Computed values

At the r²SCAN level, LaCu2AuSi [I4mm] shows a magnetic moment per atom of 0.00 μ_B/atom.
According to r²SCAN, IrIn4 [Im-3m] has a magnetic moment per atom of 0.00 μ_B/atom.
At the PBE level, TmCuSn [P63mc] (remark: 4f moments left out) shows a magnetic moment per atom of 0.00 μ_B/atom.
At the r2SCAN+rVV10 level, RbGaSnTe4 [P4/nbm] shows a magnetic moment per atom of 0.00 μ_B/atom.
At the r2SCAN+rVV10 level, ThTiSi [P4/nmm] (remark: the magnetic order is undecided) shows a magnetic moment per atom of 0.14 μ_B/atom.
At the r²SCAN level, GaGe2 [Imm2] shows a magnetic moment per atom of 0.00 μ_B/atom.
According to PBE, CoPt5Ge [P4/mmm] has a magnetic moment per atom of 0.00 μ_B/atom.
According to r²SCAN, MgV4O5 [C2/m] has a magnetic moment per atom of 0.00 μ_B/atom.
According to r2SCAN+rVV10, Ba(OH)Cl [Pnma] has a magnetic moment per atom of 0.00 μ_B/atom.
At the r²SCAN level, CoO(OH) [P212121] shows a magnetic moment per atom of 0.00 μ_B/atom.
At the r2SCANh level, Ra2LaTaO6 [I4/m] shows a magnetic moment per atom of 0.00 μ_B/atom.
According to r2SCAN+rVV10, NaCaP [Pnma] has a magnetic moment per atom of 0.00 μ_B/atom.
According to r2SCAN+U, TlMn2F5 [Imm2] has a magnetic moment per atom of 0.00 μ_B/atom.
According to r²SCAN, CuCo4FeS6 [C222] has a magnetic moment per atom of 0.00 μ_B/atom.
At the PBE level, Ta4RuB4 [Immm] shows a magnetic moment per atom of 0.00 μ_B/atom.
At the r2SCAN+rVV10 level, K2AgAsSe4 [Fddd] shows a magnetic moment per atom of 0.00 μ_B/atom.
At the r²SCAN level, UGa2Al [P4/mmm] shows a magnetic moment per atom of 0.00 μ_B/atom.
At the r2SCAN+rVV10 level, Pd2MnSn [Fm-3m] shows a magnetic moment per atom of 1.09 μ_B/atom. As measured, it has a saturation moment per atom of 1.06 μB (L21, spontaneous magnetisation at 4.2 or 5 K).
According to r²SCAN, LaSeS [Immm] has a magnetic moment per atom of 0.00 μ_B/atom.
According to r²SCAN, Sr2OsO5 [C2/c] has a magnetic moment per atom of 0.00 μ_B/atom.
At the PBE level, Sc3Mg [Pm-3m] shows a magnetic moment per atom of 0.00 μ_B/atom.
At the r2SCAN+rVV10 level, Cs4HgF4 [I4/mmm] shows a magnetic moment per atom of 0.00 μ_B/atom.
At the r2SCAN+U level, K2NaCrF6 [P4/mmm] shows a magnetic moment per atom of 0.00 μ_B/atom.
According to PBE, antiperovskite Sc3InN has a magnetic moment per atom of 0.00 μ_B/atom.